Simulation summary

Calculations on an O atom (bonded to 3 In and 1 Zn; 3.08 Å from the defect) at an O vacancy (charge 0; the missing O was bonded to 1 In and 2 Zn; nearest metals Zn at 1.7 Å, In at 1.8 Å, Zn at 2.4 Å, In at 3.5 Å and In at 3.5 Å) in amorphous In-Zn oxide (In:Zn = 2:1) with r2SCAN (remark: not checked against measurements; a learned potential made the glass; includes a lasting rearrangement of the glass; with the core hole its sign may differ) yield an initial-state O 1s core-level binding energy shift relative to the O average in the defect-free film of 0.06 eV and an initial-state chemical shift of the O 1s XPS binding energy from the same atom's defect-free value of -0.17 eV.
Calculations on an O atom (bonded to 4 In; 3.53 Å from the defect) at an O vacancy holding one H (charge +1; as H on metal; the missing O was bonded to 2 In and 1 Ga; nearest metals Ga at 1.9 Å, In at 2.1 Å, In at 2.7 Å, In at 3.3 Å and In at 3.5 Å) in In-Ga-O in the amorphous phase (In:Ga at. ratio 2:1) with r2SCAN (remark: not checked against measurements; a learned potential made the glass; without the cell's charged background, about 0.2 eV higher per unit of positive charge; with the core hole its sign may differ) yield an initial-state O 1s core-level binding energy shift relative to the O average in the defect-free film of -0.01 eV and an initial-state chemical shift of the O 1s XPS binding energy from the same atom's defect-free value of 0.03 eV.
With r2SCAN, we obtain for an O atom (neighbours Ga at 1.83 Å (which has 4 O), In at 2.08 Å (6 O), In at 2.14 Å (5 O), In at 2.34 Å (6 O); 2.61 Å from the defect) at interstitial H (charge -1; as H on metal; nearest metals In at 2.0 Å, In at 2.0 Å, Zn at 2.6 Å, Zn at 3.0 Å and Ga at 3.2 Å) in In-Ga-Zn oxide (amorphous, 5:1:3 metal atomic ratio) (remark: not checked against measurements; a learned potential made the glass; usually not the lowest form at this charge; without the cell's charged background, about 0.2 eV higher per unit of positive charge; with the core hole its sign may differ) an initial-state O 1s core-level binding energy shift relative to the O average in the defect-free film of -0.04 eV and an initial-state chemical shift of the O 1s XPS binding energy from the same atom's defect-free value of -0.20 eV.
With r2SCAN, we obtain for an O atom (bonded to 2 In, 1 Ga and 1 Zn; 3.56 Å from the defect) at an O vacancy (charge +2; the missing O was bonded to 2 In and 2 Zn; nearest metals Zn at 2.2 Å, In at 2.5 Å, Zn at 2.6 Å, In at 2.7 Å and Zn at 3.6 Å) in In-Ga-Zn oxide (amorphous, 3:1:1 metal atomic ratio) (remark: not checked against measurements; a learned potential made the glass; without the cell's charged background, about 0.2 eV higher per unit of positive charge; with the core hole its sign may differ) an initial-state O 1s core-level binding energy shift relative to the O average in the defect-free film of 0.75 eV and an initial-state chemical shift of the O 1s XPS binding energy from the same atom's defect-free value of 0.22 eV.